bare Cu(111) surface, surface Cu atom (bonded to 9 Cu, and to N of the adsorbate; 0.1 Å above the adsorbate-free surface's top heavy atom; one of 2 alike) beside intact adsorbed ethylenediamine, adsorption density 1.14 nm⁻² by PBEsol ΔSCF on r²SCAN+rVV10 geometries (remark: its lab check passed, but had no case like this) -> Cu 2p3/2 binding energy (referenced to the Fermi level, calibrated to one measured line) 932.54 eV, Cu 2p3/2 binding energy shift relative to the substrate peak -0.27 eV